monoclinic ordered Cd$_{0.25}$Mg$_{0.75}$O (space group Pm)
functional: GGA-PBEsol
volume: 12.9 Å³/atom

MoReS$_{4}$, freestanding sheet, +1% uniaxial strain along the shortest lattice vector
functional: DFT-LDA
work function: 4.71 eV

rhombohedral Li$_{2}$BiSbO$_{6}$ (space group R3), (0001) biaxial strain, ε = +1.6%
functional: PET-OMAD-S (machine-learned potential)
volume: 12.2 Å³/atom

monoclinic Sc$_{2}$HfCoB$_{4}$ (space group C2/m)
functional: GGA-PBE
energy of formation: -0.35 eV/atom